Simulation summary

We ran r2SCAN+rVV10 on Rb2Yb2SbAs [P4mm, No. 99] and found that its mean Bader charge (Rb) is 0.71 e, its mean Bader charge (Yb) is 1.27 e, its mean Bader charge (Sb) is -1.96 e and its mean Bader charge (As) is -2.00 e. When FeNi14Sb [P4/mmm, No. 123] is calculated with r2SCAN, the mean Bader charge (Fe) is 0.54 e, the mean Bader charge (Ni) is -0.06 e and the mean Bader charge (Sb) is 0.36 e. When pyrochlore Tm2Ru2O7 is calculated with r2SCAN, the mean Bader charge (Tm) is 2.24 e, the mean Bader charge (Ru) is 1.90 e and the mean Bader charge (O) is -1.18 e. We ran r2SCAN+rVV10 on Ba8RhPt2 [C2/m, No. 12] and found that its mean Bader charge (Ba) is 0.68 e, its mean Bader charge (Rh) is -1.80 e and its mean Bader charge (Pt) is -1.81 e. When Fe2Pt9Ag [P4/mmm] is calculated with r2SCAN, the mean Bader charge (Fe) is 1.06 e, the mean Bader charge (Pt) is -0.27 e and the mean Bader charge (Ag) is 0.32 e. We ran r2SCAN on Y2AgGa3 [Fmmm, No. 69] and found that its mean Bader charge (Y) is 1.65 e, its mean Bader charge (Ag) is -0.98 e and its mean Bader charge (Ga) is -0.77 e. When YZnInTe3 [Cmcm, No. 63] is calculated with r2SCAN+rVV10, the mean Bader charge (Y) is 1.84 e, the mean Bader charge (Zn) is 0.48 e, the mean Bader charge (In) is 0.60 e and the mean Bader charge (Te) is -0.97 e. When ZrVCo4 [F-43m] is calculated with r2SCAN, the mean Bader charge (Zr) is 1.49 e, the mean Bader charge (V) is 0.79 e and the mean Bader charge (Co) is -0.57 e.